First-principles data

* cubic Fe [Im-3m], in shear on (123) along [-1-11], other stresses relaxed: GGA-PBEsol net magnetic moment of the 1-atom cell under a shear strain of 0% 2.1 μB, net magnetic moment of the 1-atom cell under a shear strain of 1.4% 2.1 μB, net magnetic moment of the 1-atom cell under a shear strain of 3.5% 2.1 μB, net magnetic moment of the 1-atom cell under a shear strain of 7% 2.11 μB, net magnetic moment of the 1-atom cell under a shear strain of 10.5% 2.13 μB, net magnetic moment of the 1-atom cell under a shear strain of 14% 2.16 μB
* hexagonal Co [P6_3/mmc], in tension along [10-10], other stresses relaxed: GGA-PBEsol net magnetic moment M per 2-atom cell at tensile strain ε = 0% 3.14 μB, net magnetic moment M per 2-atom cell at tensile strain ε = 1% 3.15 μB, net magnetic moment M per 2-atom cell at tensile strain ε = 2.5% 3.16 μB, net magnetic moment M per 2-atom cell at tensile strain ε = 5% 3.18 μB, net magnetic moment M per 2-atom cell at tensile strain ε = 7.5% 3.2 μB, net magnetic moment M per 2-atom cell at tensile strain ε = 10% 3.22 μB
* AlN [P6_3mc], ordered alloy with C on 1 of 8 Al sites, wurtzite structure, neutral Al7CN8 cell of symmetry Cm, in shear on (10-10) along [-12-10], other stresses relaxed: r²SCAN (remark: the cell distorts with no load, and only one orientation of that was followed) net magnetic moment of the 16-atom cell under a shear strain of 17.5% 1 μB, net magnetic moment of the 16-atom cell under a shear strain of 19% 1 μB, net magnetic moment of the 16-atom cell under a shear strain of 21% 1 μB, net magnetic moment of the 16-atom cell under a shear strain of 24.5% 1 μB